DFT results

At the rev-vdW-DF2 level, an ordered monolayer of the amine C18H39N (R-NH2 → RNH2*, R = octadecyl) on pristine Cu(100) (grafting density 3.94 molecules/nm², 1 per simulation cell) (remark: not checked against measurements) shows a ΔE_rxn per molecule (vs uncoated surface + gas, negative if favourable) of -2.18 eV, an area-normalized reaction energy with respect to the uncoated substrate and the vapor (negative values favorable) of -8.6 eV/nm² and a work function Φ of the uncoated substrate of 4.82 eV.